DFT results

AgTeSeCl (space group P21/c) by r²SCAN+rVV10 => mean Bader charge (Ag) 0.41 e, mean Bader charge (Te) 0.54 e, mean Bader charge (Se) -0.32 e, mean Bader charge (Cl) -0.62 e
orthorhombic VMoRhPt (space group Pmmm) by DFT-r2SCAN => reflectance (450 nm) 64 %, reflectance (550 nm) 65 %, reflectance (633 nm) 66 %, reflectance (650 nm) 66 %
rhombohedral In2Ta2NbS6 (space group R32) by DFT-r2SCAN => field gradient Vzz (S) 2.43 ×10²¹ V/m², field gradient's asymmetry (S) 0.61, quadrupole coupling size (S) 4.08 MHz, highest NQR line (S) 2.16 MHz
orthorhombic WMoFeB2 (space group Imm2) by DFT-r2SCAN => log moment slope with log volume 3.31, hydrostatic bulk modulus 299 GPa
cubic Ba2InIrO6 (space group Fm-3m) by DFT-r2SCAN => wavelength (dip in reflectance) 540 nm, reflectance (dip in reflectance) 19 %
L10 PdPt by DFT-r2SCAN => nearest neighbours (Pd–Pd) 2.77 Å, nearest neighbours (Pt–Pt) 2.77 Å
Ra2LaCu2TaO8 (space group P4/mmm) by r²SCAN+U => sizes of spin moments (with spin-orbit coupling, Cu) 0.59 μB
orthorhombic Tm2S2ICl (space group Pmm2) by r²SCAN+rVV10 (remark: 4f levels left out) => energy above hull 7 meV/atom, density 5.42 g/cm³, formation energy with spin-orbit coupling -2.295 eV/atom
CsK2HgF6 (space group P21/c) by DFT-r2SCAN => mean Bader basin volume (Cs) 36.4 Å³, mean Bader basin volume (K) 20.0 Å³, mean Bader basin volume (Hg) 16.4 Å³, mean Bader basin volume (F) 17.5 Å³
monoclinic Y4SbPS2 (space group P2/m) by DFT-r2SCAN => wavelength (dip in reflectance) 700 nm, reflectance (dip in reflectance) 19 %
tetragonal VNi3Zn2 (space group P4/mmm) by DFT-r2SCAN => bulk modulus 186 GPa
LuYSi2O7 (space group C2) by DFT-r2SCAN => bulk over shear modulus 2.31, longitudinal sound speed 6.87 km/s, transverse sound speed 3.60 km/s, mean sound speed 4.03 km/s, Debye temperature 513 K, minimum lattice thermal conductivity 1.4 W/(m K)